Simulation summary

Within transition-state theory on RPBE, a single Ag adatom at a close-packed step of Ni(100) (remark: the same calculation in r2SCAN+rVV10 missed its lab check on barriers; the prefactor is assumed, and may be tenfold off) is found to have a rate per path of descending the step by exchange (25 °C) of 3.6e-06 s⁻¹, a rate per path of descending the step by exchange (100 °C) of 0.013 s⁻¹, a rate per path of descending the step by exchange (250 °C) of 150 s⁻¹ and a rate per path of descending the step by exchange (400 °C) of 27000 s⁻¹.
Within transition-state theory on RPBE with PBEsol's prefactor, a single W adatom at a close-packed step of Rh(100) (remark: the same calculation in r2SCAN+rVV10 missed its lab check on barriers; the adatom is metastable, as it's lower once it enters or rearranges the surface; the prefactor is assumed, and may be tenfold off) is found to have a rate per path of descending the step by exchange (25 °C) of 3.9e+06 s⁻¹, a rate per path of descending the step by exchange (100 °C) of 5.6e+07 s⁻¹, a rate per path of descending the step by exchange (250 °C) of 1.2e+09 s⁻¹ and a rate per path of descending the step by exchange (400 °C) of 6.5e+09 s⁻¹.
Within transition-state theory on r2SCAN+rVV10 with PBEsol's prefactor, an isolated Ir adatom at an Ru-alloyed B-type step edge on Ir(111) (Ru in alternate edge sites) (remark: this method missed its lab check on barriers; the slab's magnetism may be an artefact; the added element's arrangement is assumed; the prefactor is assumed, and may be tenfold off) is found to have a rate per path of descending the step by exchange (25 °C) of 73000 s⁻¹, a rate per path of descending the step by exchange (100 °C) of 2.4e+06 s⁻¹, a rate per path of descending the step by exchange (250 °C) of 1.3e+08 s⁻¹ and a rate per path of descending the step by exchange (400 °C) of 1.1e+09 s⁻¹.
a lone Ti adatom on stepped Ru(0001) at the B step (triangular microfacet) was studied in transition-state theory on RPBE with PBEsol's prefactor (remark: the same calculation in r2SCAN+rVV10 missed its lab check on barriers; the prefactor is assumed, and may be tenfold off), where its rate per path of descending the step by exchange (25 °C) equals 1100 s⁻¹, its rate per path of descending the step by exchange (100 °C) equals 93000 s⁻¹, its rate per path of descending the step by exchange (250 °C) equals 1.4e+07 s⁻¹ and its rate per path of descending the step by exchange (400 °C) equals 2.3e+08 s⁻¹.
a lone Mo adatom on stepped Pd(111) at the B step (triangular microfacet) was studied in transition-state theory on r2SCAN+rVV10 with PBEsol's prefactor (remark: this method missed its lab check on barriers; the adatom is metastable, as it's lower once it enters or rearranges the surface; functionals disagree on its spin; the slab's magnetism may be an artefact; the prefactor is assumed, and may be tenfold off; only a scale, as the barrier is under 3 kT), where its rate per path of descending the step by exchange (25 °C) equals 4.2e+12 s⁻¹, its rate per path of descending the step by exchange (100 °C) equals 4.3e+12 s⁻¹, its rate per path of descending the step by exchange (250 °C) equals 4.3e+12 s⁻¹ and its rate per path of descending the step by exchange (400 °C) equals 4.4e+12 s⁻¹.
a single Cu adatom at an A step (with a square microfacet) of Zr(0001) was studied in transition-state theory on PBEsol (remark: the same calculation in r2SCAN+rVV10 missed its lab check on barriers; the prefactor is assumed, and may be tenfold off), where its rate per path of descending the step by exchange (25 °C) equals 5.4e+08 s⁻¹, its rate per path of descending the step by exchange (100 °C) equals 2.8e+09 s⁻¹, its rate per path of descending the step by exchange (250 °C) equals 1.8e+10 s⁻¹ and its rate per path of descending the step by exchange (400 °C) equals 5e+10 s⁻¹.
a single In atom adsorbed at an A-type, square-microfaceted step of Hf(0001) was studied in transition-state theory on RPBE with PBEsol's prefactor (remark: the same calculation in r2SCAN+rVV10 missed its lab check on barriers; the slab's magnetism may be an artefact; the prefactor is assumed, and may be tenfold off), where its rate per path of descending the step by exchange (25 °C) equals 8.8 s⁻¹, its rate per path of descending the step by exchange (100 °C) equals 1700 s⁻¹, its rate per path of descending the step by exchange (250 °C) equals 690000 s⁻¹ and its rate per path of descending the step by exchange (400 °C) equals 1.9e+07 s⁻¹.
a single Ti adatom at a close-packed step of Ta(110) was studied in transition-state theory on RPBE with PBEsol's prefactor (remark: the same calculation in r2SCAN+rVV10 missed its lab check on barriers; functionals disagree on its spin; the prefactor is assumed, and may be tenfold off), where its rate per path of descending the step by exchange (25 °C) equals 370 s⁻¹, its rate per path of descending the step by exchange (100 °C) equals 34000 s⁻¹, its rate per path of descending the step by exchange (250 °C) equals 6.1e+06 s⁻¹ and its rate per path of descending the step by exchange (400 °C) equals 1.1e+08 s⁻¹.
Within transition-state theory on RPBE with PBEsol's prefactor, a single Hf atom adsorbed at an A-type, square-microfaceted step of Pt(111) (remark: the same calculation in r2SCAN+rVV10 missed its lab check on barriers; the adatom is metastable, as it's lower once it enters or rearranges the surface; the prefactor is assumed, and may be tenfold off; only a scale, as the barrier is under 3 kT) is found to have a rate per path of descending the step by exchange (25 °C) of 7.3e+11 s⁻¹, a rate per path of descending the step by exchange (100 °C) of 9.2e+11 s⁻¹, a rate per path of descending the step by exchange (250 °C) of 1.2e+12 s⁻¹ and a rate per path of descending the step by exchange (400 °C) of 1.4e+12 s⁻¹.
Within transition-state theory on PBEsol, a single Cu adatom at a close-packed step of Nb(110) (remark: the same calculation in r2SCAN+rVV10 missed its lab check on barriers; the prefactor is assumed, and may be tenfold off) is found to have a rate per path of descending the step by exchange (25 °C) of 0.040 s⁻¹, a rate per path of descending the step by exchange (100 °C) of 21 s⁻¹, a rate per path of descending the step by exchange (250 °C) of 26000 s⁻¹ and a rate per path of descending the step by exchange (400 °C) of 1.3e+06 s⁻¹.
Within transition-state theory on PBEsol, a single Al atom adsorbed at an A-type, square-microfaceted step of Ti(0001) (remark: the same calculation in r2SCAN+rVV10 missed its lab check on barriers; the prefactor is assumed, and may be tenfold off) is found to have a rate per path of descending the step by exchange (25 °C) of 2.4e+08 s⁻¹, a rate per path of descending the step by exchange (100 °C) of 1.7e+09 s⁻¹, a rate per path of descending the step by exchange (250 °C) of 1.6e+10 s⁻¹ and a rate per path of descending the step by exchange (400 °C) of 5.5e+10 s⁻¹.
Within transition-state theory on r2SCAN+rVV10, a single In adatom at a close-packed step of Au(100) (remark: this method missed its lab check on barriers; the prefactor is assumed, and may be tenfold off) is found to have a rate per path of descending the step by exchange (25 °C) of 67000 s⁻¹, a rate per path of descending the step by exchange (100 °C) of 2.3e+06 s⁻¹, a rate per path of descending the step by exchange (250 °C) of 1.3e+08 s⁻¹ and a rate per path of descending the step by exchange (400 °C) of 1.2e+09 s⁻¹.
Within transition-state theory on PBEsol with r2SCAN+rVV10's prefactor, Al/Al(111), single adatom at an A-type step with alternating Al and In edge atoms (remark: the same calculation in r2SCAN+rVV10 missed its lab check on barriers; the adatom is metastable, as it's lower once it enters or rearranges the surface; the added element's arrangement is assumed; the prefactor is assumed, and may be tenfold off; only a scale, as the barrier is under 3 kT) is found to have a rate per path of descending the step by exchange (25 °C) of 1.8e+11 s⁻¹, a rate per path of descending the step by exchange (100 °C) of 3.2e+11 s⁻¹, a rate per path of descending the step by exchange (250 °C) of 6.4e+11 s⁻¹ and a rate per path of descending the step by exchange (400 °C) of 9.4e+11 s⁻¹.
Within transition-state theory on PBEsol with r2SCAN+rVV10's prefactor, a lone Hf adatom on stepped Ag(111) at the B step (triangular microfacet) (remark: the same calculation in r2SCAN+rVV10 missed its lab check on barriers; the adatom is metastable, as it's lower once it enters or rearranges the surface; the prefactor is assumed, and may be tenfold off; only a scale, as the barrier is under 3 kT) is found to have a rate per path of descending the step by exchange (25 °C) of 2.3e+11 s⁻¹, a rate per path of descending the step by exchange (100 °C) of 3.4e+11 s⁻¹, a rate per path of descending the step by exchange (250 °C) of 5e+11 s⁻¹ and a rate per path of descending the step by exchange (400 °C) of 6.3e+11 s⁻¹.
Within transition-state theory on r2SCAN+rVV10, a single W atom adsorbed at an A-type, square-microfaceted step of Cu(111) (remark: this method missed its lab check on barriers; the adatom is metastable, as it's lower once it enters or rearranges the surface; the prefactor is assumed, and may be tenfold off; only a scale, as the barrier is under 3 kT) is found to have a rate per path of descending the step by exchange (25 °C) of 1.4e+11 s⁻¹, a rate per path of descending the step by exchange (100 °C) of 2.2e+11 s⁻¹, a rate per path of descending the step by exchange (250 °C) of 3.5e+11 s⁻¹ and a rate per path of descending the step by exchange (400 °C) of 4.6e+11 s⁻¹.
Within transition-state theory on RPBE with r2SCAN+rVV10's prefactor, a lone Ag adatom on stepped Mg(0001) at the B step (triangular microfacet) (remark: the same calculation in r2SCAN+rVV10 missed its lab check on barriers; the adatom is metastable, as it's lower once it enters or rearranges the surface; the prefactor is assumed, and may be tenfold off; only a scale, as the barrier is under 3 kT) is found to have a rate per path of descending the step by exchange (25 °C) of 1.7e+11 s⁻¹, a rate per path of descending the step by exchange (100 °C) of 2.6e+11 s⁻¹, a rate per path of descending the step by exchange (250 °C) of 4.2e+11 s⁻¹ and a rate per path of descending the step by exchange (400 °C) of 5.4e+11 s⁻¹.